HSE06 predicts that a complex of N-site O and a N vacancy in α-GaN (remark: shallow levels aren't counted) has a highest stable charge of 4 e and a lowest stable charge of 0 e.
HSE06 predicts that the (010) surface of Cs2PdSb2 (Cmcm) (ending in Cs over CsSb2, from the bulk band edges) has an ionization potential of 2.64 eV.
r2SCAN predicts that a small electron polaron in rhombohedral SmOF (remark: the carrier may be free) has a trapping energy of 0.60 eV, a level below conduction band of 1.70 eV and a distortion energy of 1.10 eV.
r²SCAN+rVV10 with HSE06 band edges predicts that S-site F in Mg₂CdSeS₂ (Cmc2₁) (growth conditions most conducive to defect formation) has a formation energy with Fermi level at valence band top (charge +1) of -0.70 eV and a formation energy with Fermi level at valence band top (charge -1) of 4.59 eV.
r2SCAN gives a (001) slab of YTiGe (P4/nmm) (Y-terminated, with Ge beneath) a surface energy of 0.81 J/m2.
PBE0 predicts that a complex of a Si vacancy and H in an interstitial position in zircon-type ZrSiO₄ (remark: the host may rearrange around v_Si–H_i(+1); the host may rearrange around v_Si–H_i(0)) has a transition level above valence band (+1/0) of 2.38 eV.
DD-RSH-CAM predicts that an O vacancy in α-AgGaO₂ (remark: further charges may be stable) has an emission width at 300 K (hole capture at charge +1) of 0.38 eV.
r2SCAN predicts that a random alloy of TiCrAlC (P63/mmc) has a mixing energy of 29.8 meV/atom, an interaction parameter of 0.239 eV per shared site, a net spin moment of 0.00 μB/atom, a density of 4.63 g/cm³ and a volume above Vegard's law of -0.6 %.
HSE06 gives a random alloy of Zn2VPO7 (C2/m) a computed band gap with spin-orbit coupling of 3.99 eV.
r2SCAN gives a (100) slab of CaZnSbF (P4/nmm) (CaZnSbF-terminated, with CaZnSbF beneath) a surface energy of 0.57 J/m2.
r2SCAN gives a (101̄0) slab of NdPt₂B (P6₂22) (terminated by 2 Pt, with NdB beneath) a work function of 4.20 eV.
r2SCAN predicts that KPa(AsO₄)₂ (P3̄m1) has an energy above hull of 19 meV/atom, a cohesive energy of 5.16 eV/atom, a density of 4.38 g/cm³ and a formation energy with spin-orbit coupling of -2.199 eV/atom.
r²SCAN with HSE06 band edges predicts that interstitial O in ilmenite-type LiNbO3 (R-3) has an emission width at 300 K (hole capture at charge -2) of 0.74 eV.
r2SCAN gives Ca as a dilute alloying solute in fcc Au (remark: it replaces Au) a heat of solution from its element of -2.09 eV, a heat of solution at saturation of 0.63 eV, a change of volume of 6.9 Å³ per solute atom and a strongest binding with a neighbouring vacancy of 0.09 eV.
r2SCAN predicts that a (101̄0) slab of hexagonal PdTe (Te-terminated, with 2 Pd beneath) has an outer atoms move out from slab middle (Te) of -0.11 Å.
r²SCAN+rVV10 gives CaLaCu (I4mm) a magnetic moment of 0.16 μB/atom.